The (11-20) surface of SrNiCu2 (R3m) (8.2 Å film) was studied in PET-OMat-S (machine-learned potential), where its E_surf equals 1.04 J m-2.

Within r2SCAN meta-GGA, a (010)-oriented surface of orthorhombic Cu2GeSe3 (Imm2, #44) (5.8-Å-thick slab) is found to have an E_surf of 0.35 J m-2.

A (100)-oriented surface of NiPS (P21/c, #14) (11.0-Å-thick slab) was studied in HSE06 hybrid DFT (remark: doubtful: it includes the strain energy of another functional's geometry), where its E_surf equals 0.22 J m-2.

A (110)-oriented surface of MgPd5Ag4 (P4/mmm, #123) (4.5-Å-thick slab) was studied in HSE06 hybrid DFT (remark: doubtful: it includes the strain energy of another functional's geometry), where its E_surf equals 1.08 J m-2.